Simulation summary

1. polar orthorhombic (Pca21) Hf0.5Zr0.5O2 with Ga on 12.5% of the cation sites and compensating vacancies on 3.12% of the O sites, (001) film at 0% biaxial strain, one quasi-random Hf14Zr14Ga4O62 cell, uniform polarization reversal through the tetragonal structure: HSE06 on r²SCAN+rVV10 geometries (remark: not checked against measurements; the tetragonal structure is distorted; the reversed state isn't stable) kinetic barrier to reach the tetragonal polymorph 8.6 meV per formula unit